{"formula": "monoclinic AlO9P3", "sg": "No. 15", "xc": "r2SCAN", "net magnetization [μ_B/atom]": 0.0}
{"formula": "ScCd3", "sg": "P63/mmc", "xc": "r2SCAN", "modulus of rigidity (G) [GPa]": 28, "Young's modulus of elasticity [GPa]": 75}
{"formula": "orthorhombic AgSe2Y", "sg": "No. 19", "xc": "r2SCAN", "formation energy per atom [eV atom⁻¹]": -1.4}
{"formula": "Ni6Si2As", "sg": "P-62m", "xc": "PBE", "B0 [GPa]": 182}
{"formula": "orthorhombic MgN6", "sg": "No. 40", "xc": "HSE06", "theoretical direct band gap [eV]": 5.86}
{"formula": "cubic Cs2F6Pb", "sg": "No. 225", "xc": "r2SCANh", "theoretical bandgap [eV]": 5.7}
{"formula": "rhombohedral Cr3Cu4FeO8", "sg": "No. 166", "xc": "r2SCAN+U", "net magnetization [μ_B/atom]": 0.2}
{"formula": "RbMn3O6", "sg": "C2/c", "xc": "HSE06", "theoretical direct band gap [eV]": 2.75}